Calculated properties

Formula, Symmetry, System, Method, Remark, Substitution energy [eV]
SrCuPtGe2, I-4m2, "Si substituting for Ge, 1 in 10", optB88-vdW, doubtful: it includes the strain energy of another functional's geometry, -0.24
Ge3 Sn1, "P-6m2, No. 187", "Ga-for-Ge substitution (Ga_Ge) (site 4 of 6), 1-in-36 replacement", rev-vdW-DF2, -, 0.12
TaNi2Al5, I4/mmm, "Zr substituting for Ta, 1 in 5", PBEsol, -, -1.16
Al1 Co2 Si2, "P-3m1, No. 164", "Zn-for-Co substitution (Zn_Co), 1-in-12 replacement", r²SCAN+rVV10, -, 1.80